Computed values

tetragonal Mg2Ir5SnSi2 [P4/mbm, no. 127] / r2SCAN / mean Bader effective charge QB of Mg: 1.68 e / mean Bader effective charge QB of Ir: -1.40 e / mean Bader effective charge QB of Sn: 0.83 e / mean Bader effective charge QB of Si: 1.40 e
monoclinic Ba2Pd6GaGe [C2/m, no. 12] / r2SCAN / mean Bader effective charge QB of Ba: 1.33 e / mean Bader effective charge QB of Pd: -0.52 e / mean Bader effective charge QB of Ga: 0.33 e / mean Bader effective charge QB of Ge: 0.14 e
trigonal LaAgCdAs2 [P3m1, no. 156] / r2SCAN / mean Bader effective charge QB of La: 1.67 e / mean Bader effective charge QB of Ag: 0.03 e / mean Bader effective charge QB of Cd: 0.54 e / mean Bader effective charge QB of As: -1.12 e
orthorhombic Ni8InSn2 [Immm, no. 71] / r2SCAN / mean Bader effective charge QB of Ni: -0.19 e / mean Bader effective charge QB of In: 0.48 e / mean Bader effective charge QB of Sn: 0.51 e
hexagonal Nd2OSeF2 [P63/m, no. 176] / r2SCAN / mean Bader effective charge QB of Nd: 2.19 e / mean Bader effective charge QB of O: -1.39 e / mean Bader effective charge QB of Se: -1.33 e / mean Bader effective charge QB of F: -0.83 e
orthorhombic Mg14CoGa [Amm2, no. 38] / r2SCAN / mean Bader effective charge QB of Co: -3.70 e / mean Bader effective charge QB of Ga: -2.79 e
antifluorite K2Te / r²SCAN+rVV10 / mean Bader effective charge QB of K: 0.77 e / mean Bader effective charge QB of Te: -1.55 e
rhombohedral NaLi3MnN3 [R-3, no. 148] / r2SCAN / mean Bader effective charge QB of Na: 0.85 e / mean Bader effective charge QB of Li: 0.86 e / mean Bader effective charge QB of Mn: 1.24 e / mean Bader effective charge QB of N: -1.56 e
L12 ScPd3 / r2SCAN / mean Bader effective charge QB of Sc: 1.66 e / mean Bader effective charge QB of Pd: -0.55 e
tetragonal Ti2Fe5GaB2 [P4/mbm, no. 127] / r2SCAN / mean Bader effective charge QB of Ti: 1.45 e / mean Bader effective charge QB of Fe: -0.22 e / mean Bader effective charge QB of Ga: -0.14 e / mean Bader effective charge QB of B: -0.83 e
LuNiO3 [P21/c] / r²SCAN+U / mean Bader effective charge QB of Lu: 2.23 e / mean Bader effective charge QB of Ni: 1.43 e / mean Bader effective charge QB of O: -1.22 e
orthorhombic Sr4Cu3Si [Pmm2, no. 25] / r2SCAN / mean Bader effective charge QB of Sr: 1.24 e / mean Bader effective charge QB of Cu: -1.16 e / mean Bader effective charge QB of Si: -1.46 e
hexagonal Nb4AuGaC2 [P-6m2, no. 187] / r2SCAN / mean Bader effective charge QB of Nb: 1.38 e / mean Bader effective charge QB of Au: -1.07 e / mean Bader effective charge QB of Ga: -0.69 e / mean Bader effective charge QB of C: -1.89 e
Y2Nb2Ge2C [I4/mmm] / r2SCAN / mean Bader effective charge QB of Y: 1.61 e / mean Bader effective charge QB of Nb: 1.08 e / mean Bader effective charge QB of Ge: -1.73 e / mean Bader effective charge QB of C: -1.91 e
cryolite-type Na3TiF6 / r²SCAN+U / mean Bader effective charge QB of Na: 0.91 e / mean Bader effective charge QB of Ti: 2.19 e / mean Bader effective charge QB of F: -0.82 e
monoclinic ScMgZr4 [P21/m, no. 11] / r2SCAN / mean Bader effective charge QB of Sc: 1.13 e / mean Bader effective charge QB of Mg: 1.15 e / mean Bader effective charge QB of Zr: -0.57 e
monoclinic Rb2PaNpTe4 [P2/m, no. 10] / r²SCAN+rVV10 / mean Bader effective charge QB of Rb: 0.77 e / mean Bader effective charge QB of Pa: 1.79 e / mean Bader effective charge QB of Np: 1.62 e / mean Bader effective charge QB of Te: -1.24 e
monoclinic Cs2TlCu2Cl6 [C2/m, no. 12] / r²SCAN+U+rVV10 / mean Bader effective charge QB of Cs: 0.88 e / mean Bader effective charge QB of Tl: 0.95 e / mean Bader effective charge QB of Cu: 0.61 e / mean Bader effective charge QB of Cl: -0.66 e
orthorhombic RbLiP2O6 [Fdd2, no. 43] / r2SCAN / mean Bader effective charge QB of Rb: 0.92 e / mean Bader effective charge QB of Li: 0.91 e / mean Bader effective charge QB of P: 3.86 e / mean Bader effective charge QB of O: -1.59 e
tetragonal LiCoAlF6 [P42nm, no. 102] / r²SCAN+U / mean Bader effective charge QB of Li: 0.92 e / mean Bader effective charge QB of Co: 1.57 e / mean Bader effective charge QB of Al: 2.64 e / mean Bader effective charge QB of F: -0.86 e
tetragonal MgPt2Zn [P4/mmm, no. 123] / r2SCAN / mean Bader effective charge QB of Mg: 1.62 e / mean Bader effective charge QB of Pt: -1.14 e / mean Bader effective charge QB of Zn: 0.66 e
monoclinic LiAgF4 [C2/c, no. 15] / r2SCAN / mean Bader effective charge QB of Li: 0.92 e / mean Bader effective charge QB of Ag: 1.55 e / mean Bader effective charge QB of F: -0.62 e
orthorhombic SrGa4Se7 [Pmn21, no. 31] / r²SCAN+rVV10 / mean Bader effective charge QB of Sr: 1.60 e / mean Bader effective charge QB of Ga: 1.07 e / mean Bader effective charge QB of Se: -0.84 e
cubic GdCu4Au [F-43m, no. 216] / r2SCAN / mean Bader effective charge QB of Gd: 1.56 e / mean Bader effective charge QB of Cu: -0.18 e / mean Bader effective charge QB of Au: -0.84 e